Relaxed structures from a DFT study of N on O's site next to Si on Hf's site in HfSiO4 (I41/amd)

They can include metastable forms and reference structures, such as a clean host or a free molecule. Learned potentials proposed many of the starting structures, and made any amorphous part.

A periodic cell (Hf29NO119Si31, charge -1), relaxed in DD-r2SCAN (26.9% exact exchange):
180
Lattice="9.8282 3.2761 8.9057 3.2761 -9.8282 -8.9057 -3.2761 9.8282 -8.9057" pbc="T T T"
O 0.008 1.222 -15.909
Si 0.006 0.021 -14.84
O 1.199 -3.272 -14.394
O 1.215 0.014 -13.772
Hf 3.302 0.013 -13.357
Si 0.004 3.456 -13.302
O 3.283 -2.065 -12.92
O 3.285 2.076 -12.947
O 0.006 2.144 -12.308
N 0.002 4.643 -12.142
Si 3.277 -3.275 -11.853
Hf 0.012 0.044 -11.89
Si 3.277 3.28 -11.872
O 2.097 0.02 -11.469
O 4.529 0.011 -11.461
O -1.757 6.498 -11.375
O 2.061 -3.277 -10.803
O 4.492 -3.277 -10.802
O 2.097 3.236 -10.775
O 4.495 3.286 -10.813
Si 3.243 -6.557 -10.393
Si 3.31 0.009 -10.402
Hf 0.006 3.257 -10.41
Hf 6.555 3.278 -10.395
O 0.01 1.196 -10.002
O 6.601 1.205 -9.99
O 0.002 5.337 -9.801
O 3.256 -7.761 -9.323
O 3.262 -5.345 -9.335
O 3.289 -1.205 -9.348
O 3.306 1.206 -9.322
O 3.179 5.342 -9.314
Hf 3.275 -3.273 -8.896
Si 0 0.003 -8.914
Si 6.583 0.002 -8.915
Hf 3.272 3.27 -8.9
Si 0.003 6.607 -8.781
O 1.187 -3.281 -8.499
O 5.364 -3.27 -8.499
O 1.212 3.262 -8.468
O 5.35 3.275 -8.492
O 7.763 3.281 -8.494
O 5.368 0.002 -7.856
O 5.341 -6.57 -7.839
O 1.208 0.014 -7.848
O 7.787 0.021 -7.849
O -1.207 6.594 -7.751
O 1.212 6.589 -7.751
Hf 3.273 -6.522 -7.403
Si 6.575 -3.275 -7.436
Hf 3.283 -0.009 -7.428
Si 0 3.275 -7.41
Si 6.558 3.279 -7.423
Hf 3.285 6.552 -7.402
O 3.279 -4.464 -7.054
O 3.275 -2.057 -7.063
O 3.279 2.07 -7.002
O 9.818 2.08 -6.995
O 3.28 4.485 -6.996
O 6.615 -4.493 -6.385
O 6.626 -2.053 -6.391
O 6.557 2.072 -6.355
O 6.559 4.487 -6.355
O -0.006 2.072 -6.336
O -0.008 4.489 -6.343
O 0.009 8.629 -6.326
Si 3.277 -3.254 -5.953
Hf 6.533 -6.545 -5.938
Hf 0.01 -0.005 -5.942
Hf 6.54 -0.004 -5.942
Si 3.272 3.274 -5.93
Hf 0.003 6.558 -5.873
Hf 6.577 6.56 -5.931
O 4.476 -6.479 -5.513
O 2.073 -0.014 -5.535
O 4.478 -0.014 -5.537
O 8.611 0.013 -5.514
O 4.499 6.545 -5.511
O 2.082 6.551 -5.486
O 8.635 6.623 -5.516
O 1.972 -3.25 -5.071
O 4.583 -3.246 -5.071
O 2.059 3.284 -4.867
O 4.482 3.281 -4.867
O 8.627 3.298 -4.864
O 2.099 9.826 -4.86
O 8.598 -3.273 -4.846
Hf 6.469 -3.279 -4.5
Hf 6.551 3.278 -4.451
Si 3.275 -0.049 -4.442
Si 9.81 0.015 -4.438
Hf -0.022 3.268 -4.445
Si 3.3 6.546 -4.436
O 6.528 -5.341 -4.034
O 6.515 -1.211 -4.045
O -0.012 1.201 -4.037
O 6.551 1.207 -4.042
O -0.006 5.346 -4.018
O 6.561 5.347 -4.038
O 6.587 7.761 -4.035
O 9.812 -5.341 -3.386
O 9.797 -1.199 -3.376
O 3.273 1.214 -3.417
O 9.819 1.227 -3.378
O 3.288 5.339 -3.37
O 3.308 7.76 -3.375
O 3.275 -1.199 -3.342
Hf 9.753 -3.271 -2.963
Si 6.54 -0.005 -2.978
Hf 3.264 3.252 -2.965
Si 6.567 6.553 -2.967
Hf 3.355 9.828 -2.965
O 7.562 -3.273 -2.565
O 1.176 3.268 -2.558
O 5.346 3.272 -2.553
O 7.762 3.285 -2.553
O 5.547 9.832 -2.565
O 5.036 -3.331 -2.47
O 11.853 -3.28 -2.55
Si 3.277 -3.69 -2.419
O 1.196 0.016 -1.894
O 5.347 0.017 -1.898
O 7.75 -0.012 -1.913
O 7.746 6.511 -1.869
O 5.351 6.562 -1.909
Si 6.358 -3.287 -1.488
Hf 3.273 -0.064 -1.548
Hf 9.816 0.011 -1.485
Si 6.553 3.274 -1.485
Hf 3.288 6.538 -1.481
Si 6.75 9.822 -1.486
O 9.786 -4.479 -1.081
O 3.278 -2.154 -1.067
O 9.779 -2.075 -1.079
O 3.264 2.04 -1.082
O 9.829 2.072 -1.072
O 3.27 4.461 -1.066
O 3.333 8.627 -1.081
O 6.448 -2.077 -0.42
O 6.557 2.065 -0.418
O 6.542 4.476 -0.409
O 6.657 8.623 -0.406
O 6.656 11.034 -0.42
Si 9.806 -3.277 -0.004
Hf 0.013 0.006 -0.001
Hf 6.537 -0.006 -0.008
Si 3.271 3.242 -0.007
Hf 6.565 6.548 0.001
O 2.07 -0.036 0.421
O 4.483 -0.036 0.42
O 8.605 -0.006 0.388
O 4.497 6.549 0.39
O 8.619 6.536 0.436
O 8.601 -3.289 1.059
O 11.02 -3.276 1.058
O 4.481 3.245 1.058
O 8.618 3.3 1.055
Si 3.278 -0.007 1.485
Si 9.804 -0.001 1.469
Hf 6.547 3.275 1.485
Hf 6.55 9.836 1.503
O 6.582 -1.21 1.91
O 6.563 1.203 1.903
O 6.533 5.348 1.911
O 6.534 7.765 1.914
O 9.763 -1.217 2.523
O 3.28 1.207 2.549
O 9.758 1.221 2.513
Si 6.583 0 2.978
Si 6.525 6.556 2.982
O 5.341 3.271 3.385
O 7.759 3.283 3.383
O 7.785 0.003 4.057
O 7.733 6.56 4.05
Hf 9.914 -0.003 4.405
Si 6.551 3.279 4.449
O 9.86 2.062 4.863
O 6.573 2.07 5.518
Si 9.83 3.267 5.932
O 8.619 3.264 6.999

A periodic cell (Hf29NO119Si31, charge +1), relaxed in r2SCAN:
180
Lattice="9.8719 3.2906 8.956 3.2906 -9.8719 -8.956 -3.2906 9.8719 -8.956" pbc="T T T"
O -0.009 1.237 -15.989
Si -0.002 0.02 -14.922
O 1.206 -3.292 -14.502
O 1.209 0.034 -13.84
Hf 3.304 0.01 -13.418
Si 0.009 3.502 -13.405
O 3.294 -2.081 -13.01
O 3.286 2.082 -13.008
O -0.021 4.798 -12.363
O 0.013 2.261 -12.339
Hf -0.002 0.04 -11.962
Si 3.295 -3.3 -11.941
Si 3.29 3.3 -11.94
O 2.077 0.024 -11.537
O 4.521 0.009 -11.534
O -1.917 6.437 -11.498
O 2.072 -3.301 -10.877
O 4.513 -3.302 -10.867
O 2.066 3.331 -10.87
O 4.499 3.29 -10.857
Si 3.297 0.013 -10.466
Hf 6.579 3.29 -10.453
Si 3.275 -6.602 -10.448
Hf 0.003 3.281 -10.422
O -0.01 1.226 -10.054
O 6.598 -1.207 -10.039
O 6.605 1.213 -10.047
O -0.012 5.422 -10.044
O 3.287 -7.813 -9.369
O 3.286 -5.382 -9.379
O 3.293 -1.211 -9.411
O 3.288 1.224 -9.388
O 3.208 5.36 -9.367
Hf 3.285 -3.295 -8.99
Si 6.594 0.008 -8.959
Hf 3.294 3.287 -8.955
Hf 9.851 3.276 -8.948
Si -0.015 6.634 -8.932
O 1.202 -3.253 -8.575
O 5.384 -3.334 -8.527
O 1.213 3.292 -8.538
O 5.361 3.282 -8.533
O 7.786 3.284 -8.535
O 5.364 -6.579 -7.885
O 1.209 0.012 -7.908
O 5.374 0.014 -7.89
O 7.807 0.022 -7.887
O -1.222 6.622 -7.874
O 1.199 6.626 -7.878
Hf 3.28 -6.57 -7.457
Si 6.63 -3.305 -7.48
Hf 3.29 -0.022 -7.493
Si 0.006 3.29 -7.451
Si 6.573 3.279 -7.454
Hf 3.287 6.566 -7.466
O 3.351 -2.091 -7.153
O 3.133 -4.499 -7.076
O 3.291 2.039 -7.04
O 9.86 2.088 -7.037
O 3.289 4.479 -7.02
O 6.78 -4.543 -6.451
O 6.692 -2.074 -6.428
O 0.009 2.073 -6.38
O 6.571 2.066 -6.372
O 0.013 4.508 -6.382
O 6.569 4.494 -6.377
O -0.002 8.659 -6.351
Si 3.434 -3.28 -6.061
Hf 6.588 -6.564 -5.966
Hf 6.557 -0.028 -5.967
Si 3.287 3.242 -5.963
Hf 6.593 6.574 -5.965
Hf -0.008 6.581 -5.944
O 2.062 -0.158 -5.609
O 4.482 -0.208 -5.573
O 2.08 6.569 -5.554
O 4.504 -6.456 -5.542
O 8.641 0.003 -5.546
O 4.516 6.577 -5.548
O 8.662 6.674 -5.524
O 4.754 -3.476 -5.251
O 8.679 -3.288 -4.867
O 2.228 -2.923 -4.922
O 2.086 3.218 -4.863
O 4.486 3.222 -4.861
O 8.66 3.322 -4.881
O 2.102 9.864 -4.885
Hf 6.593 -3.309 -4.527
Si 3.241 -0.463 -4.532
Si 9.857 0.011 -4.473
Hf -0.017 3.27 -4.465
Hf 6.581 3.271 -4.471
Si 3.297 6.576 -4.482
O 6.6 -5.368 -4.07
O 6.528 -1.243 -4.054
O 0.029 1.188 -4.056
O 6.542 1.189 -4.05
O 0.011 5.354 -4.058
O 6.587 5.36 -4.063
O 6.606 7.796 -4.07
N 3.002 -2.128 -3.891
O 9.856 -5.37 -3.399
O 9.854 -1.205 -3.394
O 9.865 1.238 -3.406
O 3.29 5.344 -3.41
O 3.301 7.782 -3.397
O 3.295 0.633 -3.347
Hf 9.824 -3.289 -2.971
Si 0.019 -0.019 -2.968
Si 6.542 -0.028 -2.974
Hf 3.282 3.32 -3.003
Si 6.597 6.579 -2.991
Hf 3.321 9.87 -2.976
Si 3.27 -3.439 -2.596
O 7.647 -3.3 -2.573
O 11.929 -3.309 -2.568
O 1.209 3.262 -2.567
O 5.351 3.258 -2.565
O 7.787 3.296 -2.578
O 5.474 9.86 -2.584
O 5.115 -3.334 -2.549
O 5.343 -0.067 -1.871
O 1.213 -0.043 -1.862
O 7.773 -0.014 -1.909
O 5.376 6.574 -1.928
O 7.81 6.598 -1.909
Si 6.412 -3.309 -1.514
Hf 9.86 0.01 -1.503
Si 6.576 3.274 -1.493
Hf 3.303 6.588 -1.488
Si 6.691 9.836 -1.497
Hf 3.276 0.041 -1.367
O 3.259 -2.12 -1.199
O 9.831 -4.504 -1.08
O 9.85 -2.081 -1.082
O 3.267 2.086 -1.121
O 9.853 2.094 -1.102
O 3.294 4.498 -1.097
O 6.492 -2.097 -0.425
O 6.581 2.053 -0.424
O 6.58 4.493 -0.423
O 6.613 8.644 -0.4
O 6.642 11.067 -0.431
Si 9.853 -3.292 0
Hf 6.592 -0.025 0.004
Si 3.285 3.294 -0.008
Si 9.862 3.296 -0.016
Hf 6.587 6.572 -0.003
O 8.658 -0.032 0.42
O 4.521 6.597 0.362
O 8.67 6.589 0.42
O 2.073 0 0.465
O 4.496 -0.006 0.458
O 4.511 3.233 1.044
O 8.643 -3.276 1.08
O 11.071 -3.315 1.077
O 8.653 3.297 1.066
Si 3.288 0.006 1.545
Si 9.886 0.004 1.484
Hf 6.579 3.279 1.491
Hf 6.563 9.868 1.501
O 6.599 -1.23 1.916
O 6.604 1.2 1.912
O 6.583 5.362 1.908
O 6.583 7.791 1.917
O 9.959 -1.192 2.59
O 3.289 1.225 2.6
O 9.849 1.212 2.566
Si 6.603 -0.011 2.99
Hf 9.873 3.283 2.976
Si 6.587 6.574 2.99
O 5.377 3.268 3.394
O 7.805 3.286 3.408
O 7.825 -0.016 4.073
O 7.799 6.572 4.069
Hf 9.879 0 4.479
Si 6.585 3.286 4.477
O 9.897 2.049 4.918
O 6.597 2.07 5.554
O 8.659 3.29 7.049

A periodic cell (Hf29NO119Si31, net moment 1 μB), relaxed in r2SCAN:
180
Lattice="9.8719 3.2906 8.956 3.2906 -9.8719 -8.956 -3.2906 9.8719 -8.956" pbc="T T T"
O 0 1.242 -15.99
Si 0.003 0.031 -14.918
O 1.204 -3.283 -14.477
O 1.215 0.039 -13.836
Hf 3.313 0.01 -13.425
Si 0.002 3.526 -13.392
O 3.292 -2.076 -12.997
O 3.291 2.088 -13.017
O 0.003 2.255 -12.349
O 0 4.766 -12.293
Hf 0.007 0.059 -11.954
Si 3.289 -3.295 -11.924
Si 3.288 3.303 -11.942
O 2.094 0.028 -11.535
O 4.541 0.007 -11.531
O -1.806 6.581 -11.466
O 2.066 -3.292 -10.864
O 4.512 -3.298 -10.864
O 2.076 3.311 -10.859
O 4.503 3.294 -10.864
Si 3.263 -6.601 -10.459
Si 3.316 0.011 -10.463
Hf 6.581 3.288 -10.456
Hf 0.005 3.316 -10.443
O 0.007 1.239 -10.052
O 6.622 1.208 -10.048
O 0.001 5.419 -10.004
O 3.282 -7.813 -9.38
O 3.279 -5.38 -9.395
O 3.3 -1.21 -9.399
O 3.301 1.22 -9.381
O 3.203 5.362 -9.369
Hf 3.289 -3.295 -8.961
Si -0.001 0.021 -8.967
Si 6.604 -0.002 -8.965
Hf 3.291 3.285 -8.951
Hf 9.87 3.289 -8.948
Si 0 6.561 -8.833
O 1.192 -3.291 -8.555
O 5.386 -3.295 -8.554
O 1.212 3.302 -8.529
O 5.367 3.283 -8.539
O 7.796 3.292 -8.539
O 5.363 -6.607 -7.88
O 1.213 0.018 -7.888
O 5.382 0.004 -7.894
O 7.816 0.015 -7.89
O -1.217 6.555 -7.798
O 1.218 6.55 -7.798
Hf 3.286 -6.551 -7.461
Si 6.606 -3.294 -7.484
Hf 3.293 -0.031 -7.481
Si 6.581 3.288 -7.461
Si 0 3.286 -7.447
Hf 3.3 6.567 -7.441
O 3.289 -4.496 -7.12
O 3.289 -2.08 -7.114
O 3.286 2.045 -7.041
O 9.866 2.094 -7.028
O 3.297 4.481 -7.03
O 6.659 -4.52 -6.427
O 6.656 -2.066 -6.428
O -0.005 2.066 -6.38
O 6.585 2.073 -6.384
O -0.001 4.493 -6.359
O 6.58 4.502 -6.383
O -0.001 8.652 -6.367
Hf 6.571 -6.572 -5.97
Si 3.29 -3.291 -6.006
Hf 6.575 -0.011 -5.976
Si 3.285 3.254 -5.964
Hf 6.594 6.587 -5.969
Hf 0 6.572 -5.904
O 4.5 -6.452 -5.531
O 2.071 -0.105 -5.546
O 4.503 -0.098 -5.549
O 8.646 0.015 -5.546
O 2.087 6.568 -5.521
O 4.517 6.558 -5.545
O 8.664 6.706 -5.533
O 1.973 -3.305 -5.115
O 4.607 -3.303 -5.116
O 8.639 -3.289 -4.875
O 2.073 3.243 -4.881
O 4.496 3.242 -4.881
O 8.664 3.333 -4.879
O 2.098 9.862 -4.886
Hf 6.513 -3.296 -4.535
Si 3.287 -0.197 -4.472
Si 9.853 0.023 -4.46
Hf -0.026 3.27 -4.468
Hf 6.58 3.287 -4.474
Si 3.31 6.553 -4.46
O 6.567 -5.356 -4.062
O 6.547 -1.226 -4.072
O -0.007 1.194 -4.062
O 6.571 1.207 -4.061
O 6.592 5.367 -4.061
O 6.603 7.799 -4.065
O -0.004 5.358 -4.041
O 9.854 -5.369 -3.402
O 9.838 -1.198 -3.389
O 3.286 1.039 -3.399
O 9.858 1.249 -3.395
O 3.301 5.327 -3.395
O 3.322 7.774 -3.389
N 3.289 -1.56 -3.338
Hf 9.802 -3.286 -2.981
Si 6.564 -0.014 -2.993
Hf 3.279 3.231 -2.996
Si 6.596 6.586 -2.989
Hf 3.361 9.861 -2.982
O 7.621 -3.291 -2.581
O 11.91 -3.305 -2.572
O 1.193 3.256 -2.578
O 5.362 3.269 -2.572
O 7.797 3.306 -2.57
O 5.541 9.871 -2.581
Si 3.29 -3.284 -2.492
O 5.096 -3.294 -2.51
O 1.222 -0.043 -1.915
O 5.343 -0.042 -1.919
O 7.773 -0.007 -1.915
O 5.382 6.577 -1.915
O 7.807 6.599 -1.906
Si 6.413 -3.297 -1.496
Hf 3.283 -0.037 -1.471
Hf 9.857 0.017 -1.495
Si 6.578 3.286 -1.494
Hf 3.302 6.558 -1.494
Si 6.748 9.872 -1.496
O 9.834 -4.505 -1.09
O 9.827 -2.082 -1.086
O 3.277 2.049 -1.098
O 9.873 2.104 -1.092
O 3.282 4.473 -1.087
O 3.336 8.657 -1.088
O 3.29 -2.137 -0.995
O 6.485 -2.088 -0.411
O 6.573 2.065 -0.425
O 6.58 4.502 -0.42
O 6.672 8.66 -0.415
O 6.673 11.082 -0.408
Si 9.851 -3.295 -0.006
Hf 6.572 -0.013 -0.001
Si 3.283 3.262 -0.008
Hf 6.588 6.583 -0.003
O 2.073 -0.012 0.433
O 4.498 -0.016 0.43
O 8.64 0 0.383
O 4.52 6.575 0.383
O 8.665 6.597 0.425
O 8.637 -3.314 1.067
O 11.072 -3.301 1.069
O 4.504 3.255 1.061
O 8.651 3.315 1.059
Si 3.288 -0.005 1.512
Si 9.845 -0.004 1.472
Hf 6.576 3.286 1.49
Hf 6.574 9.876 1.514
O 6.599 -1.226 1.917
O 6.592 1.204 1.911
O 6.571 5.369 1.911
O 6.559 7.799 1.917
O 9.791 -1.232 2.528
O 9.795 1.222 2.529
O 3.29 1.213 2.582
Si 6.603 -0.008 2.994
Hf 9.87 3.274 2.979
Si 6.557 6.581 2.994
O 5.363 3.283 3.399
O 7.793 3.29 3.399
O 7.812 -0.008 4.081
O 7.771 6.584 4.072
Hf 9.939 -0.01 4.421
Si 6.578 3.287 4.475
O 9.894 2.057 4.888
O 6.598 2.072 5.553
Si 9.873 3.267 5.967
O 8.663 3.277 7.048

A periodic cell (Hf29NO119Si31, charge -1), relaxed in r2SCAN:
180
Lattice="9.8719 3.2906 8.956 3.2906 -9.8719 -8.956 -3.2906 9.8719 -8.956" pbc="T T T"
O 0.008 1.229 -16
Si 0.005 0.02 -14.924
O 1.206 -3.286 -14.477
O 1.222 0.014 -13.847
Hf 3.316 0.013 -13.432
Si 0.004 3.469 -13.379
O 3.297 -2.072 -12.995
O 3.3 2.083 -13.021
O 0.006 2.15 -12.375
N 0.002 4.66 -12.21
Hf 0.012 0.044 -11.957
Si 3.291 -3.29 -11.921
Si 3.292 3.295 -11.939
O 2.104 0.02 -11.535
O 4.551 0.011 -11.529
O -1.773 6.529 -11.447
O 2.068 -3.292 -10.862
O 4.514 -3.291 -10.861
O 4.517 3.3 -10.873
O 2.104 3.251 -10.834
Si 3.258 -6.586 -10.452
Si 3.324 0.008 -10.461
Hf 0.006 3.271 -10.468
Hf 6.585 3.292 -10.454
O 0.01 1.203 -10.061
O 6.629 1.212 -10.048
O 0.002 5.362 -9.861
O 3.272 -7.798 -9.374
O 3.277 -5.367 -9.386
O 3.303 -1.213 -9.399
O 3.32 1.213 -9.372
O 3.197 5.364 -9.365
Si 0 0.003 -8.964
Si 6.611 0.003 -8.965
Hf 3.29 -3.288 -8.947
Hf 3.287 3.285 -8.95
Si 0.003 6.639 -8.831
O 1.195 -3.296 -8.548
O 5.386 -3.284 -8.548
O 1.22 3.277 -8.518
O 5.372 3.29 -8.542
O 7.8 3.295 -8.544
O 5.363 -6.598 -7.882
O 1.215 0.014 -7.89
O 5.389 0.003 -7.898
O 7.822 0.021 -7.892
O -1.214 6.622 -7.793
O 1.22 6.617 -7.793
Si 6.605 -3.289 -7.478
Hf 3.297 -0.009 -7.47
Si 0 3.289 -7.451
Si 6.587 3.294 -7.465
Hf 3.288 -6.552 -7.446
Hf 3.301 6.581 -7.444
O 3.293 -4.487 -7.095
O 3.29 -2.065 -7.104
O 3.294 2.077 -7.043
O 9.862 2.087 -7.036
O 3.294 4.507 -7.037
O 6.645 -4.515 -6.419
O 6.655 -2.06 -6.425
O -0.006 2.079 -6.37
O 6.586 2.079 -6.389
O -0.008 4.511 -6.376
O 6.588 4.509 -6.389
O 0.009 8.666 -6.36
Hf 6.562 -6.574 -5.972
Si 3.292 -3.27 -5.987
Hf 0.01 -0.005 -5.976
Hf 6.568 -0.004 -5.975
Si 3.286 3.288 -5.964
Hf 6.606 6.589 -5.965
Hf 0.003 6.587 -5.906
O 2.08 -0.017 -5.567
O 4.499 -0.016 -5.57
O 4.498 -6.51 -5.547
O 8.647 0.013 -5.547
O 2.089 6.58 -5.519
O 4.521 6.574 -5.544
O 8.671 6.651 -5.55
O 1.98 -3.265 -5.094
O 4.604 -3.262 -5.094
O 8.634 -3.287 -4.872
O 2.067 3.297 -4.892
O 4.505 3.295 -4.892
O 8.663 3.312 -4.889
O 2.105 9.87 -4.885
Hf 6.498 -3.293 -4.525
Si 3.289 -0.052 -4.466
Si 9.853 0.015 -4.463
Hf -0.022 3.282 -4.47
Hf 6.58 3.293 -4.476
Si 3.314 6.575 -4.461
O 6.557 -5.363 -4.059
O 6.544 -1.218 -4.07
O -0.012 1.209 -4.062
O 6.579 1.214 -4.066
O 6.591 5.368 -4.063
O 6.617 7.797 -4.06
O -0.006 5.368 -4.043
O 9.856 -5.363 -3.404
O 3.29 -1.21 -3.357
O 9.841 -1.207 -3.393
O 3.288 1.22 -3.433
O 9.863 1.234 -3.395
O 3.303 5.36 -3.387
O 3.322 7.797 -3.393
Hf 9.797 -3.286 -2.98
Si 6.57 -0.005 -2.994
Hf 3.279 3.266 -2.982
Si 6.596 6.582 -2.984
Hf 3.369 9.872 -2.982
O 7.603 -3.287 -2.58
O 11.905 -3.295 -2.567
O 1.185 3.282 -2.575
O 5.368 3.287 -2.57
O 7.799 3.299 -2.569
O 5.564 9.876 -2.58
O 5.067 -3.345 -2.492
Si 3.292 -3.706 -2.441
O 1.203 0.016 -1.903
O 5.369 0.017 -1.906
O 7.786 -0.012 -1.921
O 7.782 6.54 -1.878
O 5.372 6.591 -1.918
Hf 3.287 -0.062 -1.556
Si 6.392 -3.301 -1.496
Hf 9.859 0.01 -1.494
Si 6.582 3.288 -1.493
Hf 3.303 6.567 -1.49
Si 6.774 9.866 -1.495
O 9.83 -4.501 -1.088
O 3.293 -2.153 -1.07
O 9.824 -2.082 -1.087
O 3.279 2.048 -1.092
O 9.873 2.078 -1.08
O 3.285 4.484 -1.074
O 3.346 8.663 -1.089
O 6.481 -2.084 -0.42
O 6.586 2.072 -0.419
O 6.571 4.498 -0.41
O 6.682 8.66 -0.406
O 6.682 11.085 -0.42
Si 9.85 -3.291 -0.004
Hf 0.012 0.006 0
Hf 6.566 -0.006 -0.007
Si 3.286 3.257 -0.008
Hf 6.594 6.578 0.001
O 2.077 -0.033 0.423
O 4.505 -0.033 0.421
O 8.641 -0.007 0.389
O 4.519 6.578 0.39
O 8.656 6.566 0.437
O 8.637 -3.304 1.067
O 11.072 -3.291 1.066
O 4.504 3.26 1.066
O 8.654 3.315 1.063
Si 3.292 -0.006 1.494
Si 9.847 -0.001 1.477
Hf 6.576 3.29 1.494
Hf 6.578 9.88 1.512
O 6.61 -1.217 1.92
O 6.593 1.211 1.912
O 6.563 5.37 1.92
O 6.564 7.802 1.923
O 9.806 -1.225 2.539
O 9.802 1.229 2.529
O 3.294 1.215 2.567
Si 6.611 0 2.995
Si 6.554 6.585 2.999
O 5.363 3.286 3.402
O 7.796 3.298 3.401
O 7.821 0.003 4.082
O 7.77 6.589 4.075
Hf 9.957 -0.003 4.431
Si 6.58 3.293 4.474
O 9.904 2.069 4.888
O 6.602 2.077 5.552
Si 9.873 3.281 5.966
O 8.655 3.279 7.04
